A neutral In vacancy in Hf4InGeN2 [P-6m2] (32-atom cell, from the pure elements) was studied in MACE-MPA-0 (machine-learned potential), where its formation energy equals 1.6 eV.
AgCu5 [Cmmm] was studied in r²SCAN+SOC (remark: doubtful: it includes the strain energy of another functional's geometry), where its formation energy equals 0.1 eV/atom.
Within MS0, a Si-for-Ge substitution in Hf2Ge [I4/mcm] (1 in every 8 substituted) (remark: doubtful: it includes the strain energy of another functional's geometry) is found to have a substitution energy of 0.1 eV.
NaBaNb2O6 [P4/mmm] was studied in vdW-DF-C09, where its computed band gap equals 0.0 eV.